Simulation summary

Q: What does DFT-r2SCAN give for a Ga atom (bonded to 4 O; 3.37 Å from the defect) at an O vacancy (charge +2; the missing O was bonded to 3 Ga; nearest metals Ga at 2.0 Å, Ga at 2.1 Å, Ga at 2.2 Å, Zn at 2.7 Å and Zn at 3.1 Å) in amorphous In-Ga-Zn oxide (In:Ga:Zn = 1:2:1) (remark: such values missed their lab check; a learned potential made the glass)?
A: The C_Q(⁷¹Ga) is -10.5 MHz and the electric field gradient asymmetry parameter is 0.74.

Q: What does HSE06 on r²SCAN geometries give for a Ga atom (bonded to 4 O; 3.78 Å from the defect) at an O vacancy holding one H (charge +1; as H on metal; the missing O was bonded to 2 In and 1 Ga; nearest metals Ga at 1.9 Å, In at 2.1 Å, In at 2.5 Å, Ga at 3.5 Å and In at 3.5 Å) in InGaZnO4 (amorphous, quench rate = 270 K/ps) (remark: such values missed their lab check; a learned potential made the glass)?
A: The C_Q(⁷¹Ga) is 24.4 MHz.

Task: estimate the r²SCAN with semicore states result for a Ga atom (bonded to 4 O at 1.81 to 1.86 Å) in amorphous In-Ga-Zn oxide (In:Ga:Zn = 4:2:3) (defect-free, quenched sample 2) (remark: such values missed their lab check; a learned potential made the glass).
Answer: C_Q(⁷¹Ga) -15.1 MHz

Task: estimate the DFT-r2SCAN result for a Ga atom (neighbours O at 1.86, 1.86, 1.87 and 1.98 Å; H at 1.81 Å; nearest metal In at 2.97 Å; 1.81 Å from the defect) at interstitial H (charge -1; as H on metal; nearest metals Ga at 1.8 Å, In at 1.9 Å, In at 2.7 Å, Ga at 2.9 Å and Ga at 3.4 Å) in a-InGaO (In:Ga = 1:2) (remark: such values missed their lab check; a learned potential made the glass; usually not the lowest form at this charge).
Answer: C_Q(⁷¹Ga) -10.1 MHz and electric field gradient asymmetry parameter 0.77

Task: estimate the HSE06 on r²SCAN geometries result for a Ga atom (bonded to 4 O; 2.88 Å from the defect) at an O vacancy holding one H (charge -1; as H on metal; the missing O was bonded to 1 In and 2 Ga; nearest metals In at 1.5 Å, Ga at 1.7 Å, Ga at 2.7 Å, Ga at 3.5 Å and In at 3.7 Å) in amorphous In-Ga oxide (In:Ga = 1:1) (remark: such values missed their lab check; a learned potential made the glass; metals trap two of the electrons, and in HSE06 such forms are almost never as stable as charge +1).
Answer: C_Q(⁷¹Ga) 32.3 MHz

Q: What does DFT-r2SCAN give for a Ga atom (bonded to 5 O; 2.67 Å from the defect) at interstitial H (charge +1; as a hydroxyl; nearest metals In at 2.5 Å, Zn at 2.5 Å, Zn at 2.5 Å, Ga at 2.7 Å and Ga at 3.0 Å) in amorphous In-Ga-Zn-O (In:Ga:Zn = 3:1:2) (remark: such values missed their lab check; a learned potential made the glass)?
A: The C_Q(⁷¹Ga) is 23.8 MHz and the electric field gradient asymmetry parameter is 0.86.

Q: What does LAK on r²SCAN geometries give for a Ga atom (bonded to 4 O; 2.27 Å from the defect) at an O vacancy (charge +2; the missing O was bonded to 3 Ga; nearest metals Ga at 2.3 Å, Ga at 2.3 Å, Ga at 2.6 Å, Ga at 2.8 Å and Ga at 3.5 Å) in a-GaZnO (Ga:Zn = 5:1) (remark: such values missed their lab check; a learned potential made the glass)?
A: The C_Q(⁷¹Ga) is 40.0 MHz.

Q: What does DFT-r2SCAN give for a Ga atom (bonded to 4 O; 3.91 Å from the defect) at an O vacancy (charge +2; the missing O was bonded to 2 Ga and 2 Zn; nearest metals Ga at 2.1 Å, Zn at 2.4 Å, Zn at 2.8 Å, Ga at 3.0 Å and Zn at 3.4 Å) in amorphous Ga-Zn oxide (Ga:Zn = 1:2) (remark: such values missed their lab check; a learned potential made the glass; includes a lasting rearrangement of the glass)?
A: The C_Q(⁷¹Ga) is 23.7 MHz and the electric field gradient asymmetry parameter is 0.49.

Task: estimate the HSE06 on r²SCAN geometries result for a Ga atom (bonded to 4 O; 3.96 Å from the defect) at an O vacancy (charge 0; the missing O was bonded to 4 Zn; nearest metals Zn at 1.6 Å, Zn at 1.7 Å, Zn at 1.7 Å, Zn at 1.9 Å and Zn at 3.7 Å) in a-GaZnO (Ga:Zn = 1:5) (remark: such values missed their lab check; a learned potential made the glass).
Answer: C_Q(⁷¹Ga) 24.3 MHz

Q: What does HSE06 on r²SCAN geometries give for a Ga atom (bonded to 4 O; 2.00 Å from the defect) at an O vacancy (charge +2; the missing O was bonded to 3 Ga; nearest metals Ga at 2.0 Å, Ga at 2.1 Å, Ga at 2.2 Å, Ga at 2.9 Å and Ga at 3.5 Å) in amorphous In-Ga-Zn-O (In:Ga:Zn = 1:4:1) (remark: such values missed their lab check; a learned potential made the glass; includes a lasting rearrangement of the glass)?
A: The C_Q(⁷¹Ga) is 26.7 MHz.

Q: What does LAK on r²SCAN geometries give for a Ga atom (bonded to 4 O; 3.99 Å from the defect) at an O vacancy (charge +2; the missing O was bonded to 2 In and 2 Zn; nearest metals Zn at 1.9 Å, In at 2.2 Å, In at 2.3 Å, Zn at 2.6 Å and Ga at 3.2 Å) in amorphous In-Ga-Zn-O (In:Ga:Zn = 5:1:6) (remark: such values missed their lab check; a learned potential made the glass)?
A: The C_Q(⁷¹Ga) is 18.6 MHz.

Q: What does HSE06 on r²SCAN geometries give for a Ga atom (bonded to 4 O at 1.85 to 1.90 Å) (the lower in coupling of 2 such) in non-crystalline Ga2O3 (defect-free, quenched sample 2) (remark: such values missed their lab check; a learned potential made the glass)?
A: The C_Q(⁷¹Ga) is 15.9 MHz.

Task: estimate the LAK on r²SCAN geometries result for a Ga atom (bonded to 4 O; 3.42 Å from the defect) at interstitial H (charge -1; as H on metal; nearest metals Ga at 1.6 Å, Ga at 2.5 Å, Zn at 2.8 Å, Zn at 2.9 Å and Zn at 3.4 Å) in amorphous In-Ga-Zn-O (In:Ga:Zn = 1:3:2) (remark: such values missed their lab check; a learned potential made the glass; usually not the lowest form at this charge; includes a lasting rearrangement of the glass).
Answer: C_Q(⁷¹Ga) -8.8 MHz

Task: estimate the HSE06 on r²SCAN geometries result for a Ga atom (bonded to 4 O at 1.81 to 1.91 Å) in amorphous In-Ga-Zn-O (In:Ga:Zn = 1:3:6) (defect-free, quenched sample 4) (remark: such values missed their lab check; a learned potential made the glass).
Answer: C_Q(⁷¹Ga) 20.4 MHz

Task: estimate the LAK on r²SCAN geometries result for a Ga atom (bonded to 4 O at 1.82 to 1.88 Å) (the higher in coupling of 2 such) in amorphous In-Ga-Zn oxide (In:Ga:Zn = 2:3:1) (defect-free, quenched sample 1) (remark: such values missed their lab check; a learned potential made the glass; the sign means little, as η is near 1).
Answer: C_Q(⁷¹Ga) 14.7 MHz

Q: What does DFT-r2SCAN give for a Ga atom (bonded to 5 O; 3.02 Å from the defect) at interstitial H (charge +1; as a hydroxyl; nearest metals Zn at 2.3 Å, Zn at 2.5 Å, Ga at 2.5 Å, In at 2.9 Å and Ga at 3.0 Å) in amorphous In-Ga-Zn-O (In:Ga:Zn = 1:1:2) (remark: such values missed their lab check; a learned potential made the glass)?
A: The C_Q(⁷¹Ga) is 23.3 MHz and the electric field gradient asymmetry parameter is 0.49.